{"formula": "Ni₂Al₃", "sg": "P-3m1", "case": "vacancy-mediated molybdenum diffusion, at an Al lattice site with a paired Al vacancy, rich limits bounded by the pure elements or by spontaneously forming vacancies, no competing compounds included", "xc": "r2SCAN meta-GGA", "remark": "this method missed its lab check; diffusion in real samples may be far faster", "activation energy of diffusion with equilibrium vacancies, Ni-rich [eV]": 2.89, "activation energy of diffusion with equilibrium vacancies, Al-rich [eV]": 3.95}